First-principles data

the aqueous reaction C2H12O4Si4 (SMILES C[Si]1(C)O[SiH2]O[SiH2]O[SiH2]O1) + H2O → Si(OH)(CH3)2(OSiH2OSiH2OSiH2OH), undissociated molecules at 1 mol/L in pure water, no explicit solvent / LC-ωPBE-D3(BJ)/SMD//B3LYP-D4 (remark: checked against only a few measurements) / free-energy change ΔG from reactants to products at 25 °C: 30.0 kJ mol⁻¹
the aqueous reaction H2O + Ge(OH)2(GeH3)(OGeH3) → GeH3(OH) + Ge(OH)3(GeH3), undissociated molecules at 1 mol/L in pure water, no explicit solvent / ωB97M-V/SMD//B3LYP-D4 (remark: checked against only a few measurements) / free-energy change ΔG from reactants to products at 25 °C: -4.4 kJ mol⁻¹ / Eel(products) − Eel(reactants): 12.0 kJ mol⁻¹
the aqueous reaction HOCl + Ge(OH)(SiH3)3 → HCl + Ge(OH)(SiH3)2(OSiH3), undissociated molecules at 1 mol/L in pure water, no explicit solvent / LC-ωPBE-D3(BJ)/SMD//B3LYP-D4 (remark: checked against only a few measurements) / free-energy change ΔG from reactants to products at 25 °C: -352.2 kJ mol⁻¹
solution-phase reaction CH₃C(O)OOH + SiH₂(OH)(GeH₃) → CH₃COOH + SiH(OH)₂(GeH₃) (solvent: water), undissociated species, c = 1 mol/L, pure H2O as implicit solvent only / PBE0-D3(BJ)/SMD//B3LYP-D4 (remark: checked against only a few measurements) / free-energy change ΔG from reactants to products at 25 °C: -432.0 kJ mol⁻¹
solution-phase reaction HF + Sn(OH)₃(OSnF₃) → SnF₄ + Sn(OH)₄ (solvent: water), undissociated species, c = 1 mol/L, pure H2O as implicit solvent only / LC-ωPBE-D3(BJ)/SMD//B3LYP-D4 (remark: checked against only a few measurements; the continuum hydrates HF too weakly) / free-energy change ΔG from reactants to products at 25 °C: -8.9 kJ mol⁻¹
the aqueous reaction H2O2 + Ge(OH)2(GeH3)(OGeH3) → Ge(OH)2(OOH)(GeH3) + GeH3(OH), undissociated molecules at 1 mol/L in pure water, no explicit solvent / ωB97M-V/C-PCM//B3LYP-D4 (remark: checked against only a few measurements) / free-energy change ΔG from reactants to products at 25 °C: 9.4 kJ mol⁻¹
formation of SiF₃(OC(O)(CH₃)) and SiH₃(OH) from CH₃COOH and SiF₃(OSiH₃) in water, undissociated species, c = 1 mol/L, pure H2O as implicit solvent only / ωB97M-V/C-PCM//B3LYP-D4 (remark: checked against only a few measurements) / free-energy change ΔG from reactants to products at 25 °C: 42.1 kJ mol⁻¹
solution-phase reaction HOCl + GeH(SiH₃)₃ → HCl + GeH(SiH₃)₂(OSiH₃) (solvent: water), undissociated species, c = 1 mol/L, pure H2O as implicit solvent only / r2SCAN-D4/SMD//B3LYP-D4 (remark: checked against only a few measurements) / free-energy change ΔG from reactants to products at 25 °C: -318.6 kJ mol⁻¹
solution-phase reaction SiH₂(CH₃)₂ + HF → SiHF(CH₃)₂ + H₂ (solvent: water), undissociated species, c = 1 mol/L, pure H2O as implicit solvent only / LC-ωPBE-D3(BJ)/SMD//B3LYP-D4 (remark: checked against only a few measurements; the continuum hydrates HF too weakly) / free-energy change ΔG from reactants to products at 25 °C: -108.5 kJ mol⁻¹
the aqueous reaction SiHF2(SiH3) + HOCl → HCl + SiF2(OH)(SiH3), undissociated molecules at 1 mol/L in pure water, no explicit solvent / ωB97M-V/C-PCM//B3LYP-D4 (remark: checked against only a few measurements) / free-energy change ΔG from reactants to products at 25 °C: -370.8 kJ mol⁻¹
reaction of SiF₃(Si(GeH₃)(SiH₃)₂) with HF in water to yield SiF₄ and SiH(GeH₃)(SiH₃)₂, undissociated species, c = 1 mol/L, pure H2O as implicit solvent only / PBE0-D3(BJ)/SMD//B3LYP-D4 (remark: checked against only a few measurements; the continuum hydrates HF too weakly) / free-energy change ΔG from reactants to products at 25 °C: -97.9 kJ mol⁻¹
solution-phase reaction H₂O + SiH₂(OH)₂ → SiH(OH)₃ + H₂ (solvent: water), undissociated species, c = 1 mol/L, pure H2O as implicit solvent only / ωB97M-V/C-PCM//B3LYP-D4 (remark: checked against only a few measurements) / free-energy change ΔG from reactants to products at 25 °C: -99.0 kJ mol⁻¹